First-principles data

r²SCAN gives Cd2Si2Sb3P (space group C2) a net magnetization of 0.00 μ_B/atom. r²SCAN gives cubic ScZr$_3$O(100) (space group Pm$\bar{3}$m, No. 221) a surface formation energy of 1.45 J/m². r2SCAN+rVV10 gives hexagonal LaZrTa$_3$O$_{11}$ (space group P6$_3$22, No. 182) an enthalpy of formation of -3.43 eV/atom. r²SCAN gives orthorhombic Zn$_2$SnO$_4$ (space group Pnma, No. 62) a volume per atom of 14.3 Å3/atom. HSE06 (on a learned potential's structures, which DFT didn't relax again where its forces were small, with any size correction from that potential's own relaxations, and in HSE06's lattice) predicts that monoclinic MgZn$_2$(AsO$_4$)$_2$ (space group P2$_1$/c, No. 14) (remark: here with no correction for the supercell's size) has a HSE06 hydrogen interstitial migration energy for three-dimensional diffusion of 0.881 eV. a fit to the RPA's screening (on r2SCAN's bands) gives triclinic PbCd$_3$Zn$_8$Te$_{12}$ (space group P1, No. 1) an inverse range of the dielectric screening of 1.15 Å⁻¹. r²SCAN gives orthorhombic Sc$_2$SnO$_5$ (space group Cmcm, No. 63) a net magnetization of 0.00 μ_B/atom. PBEsol predicts that tetragonal BaAl$_3$Si(110) (space group I4mm, No. 107) has a WF of 3.50 eV. r²SCAN gives Ho5SiS4 (space group I4/m) an elastic shear modulus of 60 GPa and a Young's modulus (Y) of 148 GPa. r²SCAN predicts that monoclinic Sc$_3$CO$_2$(131) (space group C2/m, No. 12) has a surface formation energy of 1.35 J/m². r²SCAN predicts that Y3Al4 (space group Cmcm) (elements: metals) (remark: another defect is cheaper) has a ΔE for the lowest-energy site swap of two unlike atoms of 2.17 eV. vdW-DF-cx predicts that monoclinic Sb$_4$(CO$_4$)(PO$_4$)$_3$ (space group Cm, No. 8) has a volume per atom of 12.7 Å3/atom. r²SCAN predicts that orthorhombic WMo (space group Cmmm, No. 65) has a net magnetization of 0.00 μ_B/atom. r²SCAN predicts that orthorhombic InGaS$_3$ (space group Cmc2$_1$, No. 36) has an enthalpy of formation of -0.80 eV/atom. r²SCAN predicts that orthorhombic DyPdCd$_2$(001) (space group Cmcm, No. 63) has a WF of 3.79 eV. r2SCAN+U predicts that PbFe3(PO4)(SO4)(OH)6 (space group R3m) has a largest site-resolved magnetic moment of 4.01 Bohr magnetons, a saturation magnetisation μ_0M_s of 0.00 T and a magnetic energy difference ΔE = E$_{other}$ − E$_{FM}$ (lowest-energy other order) of -67 meV per magnetic atom. r²SCAN gives the (001) surface of Rb3Ca2F7 (space group I4/mmm) a surface formation energy of 0.23 J/m². r2SCAN+rVV10 gives monoclinic C$_{22}$F$_{14}$ (space group C2/m, No. 12) a ρ$_{calc}$ of 2.07 g/cm^3, an energy relative to competing phases of 410 meV per atom and an atomisation energy per atom of 5.64 eV/atom. r2SCAN+rVV10 gives tetragonal BaPt$_4$Ge$_2$ (space group P4$_2$/mnm, No. 136) an enthalpy of formation of -0.62 eV/atom. GW (G0W0@r2SCAN) gives La3In5O12 (space group Ia-3d) (start: r²SCAN) a computed bandgap energy of 4.11 eV. r²SCAN predicts that orthorhombic Ba$_2$PdO$_3$ (space group Immm, No. 71) has an enthalpy of formation of -2.20 eV/atom. r²SCAN predicts that rhombohedral La$_4$Ti$_3$O$_{12}$(11$\bar{2}$6) (space group R$\bar{3}$, No. 148) has a surface formation energy of 1.14 J/m². r²SCAN gives orthorhombic Y$_3$CoO$_6$(110) (space group Cmc2$_1$, No. 36) an E$_{ads}$(H) on an anion of -0.89 eV. r²SCAN gives hexagonal Mg$_5$Ir$_3$O$_{12}$ (space group P$\bar{6}$2m, No. 189) (remark: the magnetic order is undecided) a largest site-resolved magnetic moment of 0.74 Bohr magnetons, a saturation magnetisation μ_0M_s of 0.10 T, a spin polarization ratio at the Fermi energy (absolute value) of 46 % and a magnetic energy difference ΔE = E$_{other}$ − E$_{FM}$ (lowest-energy other order) of -8 meV per magnetic atom.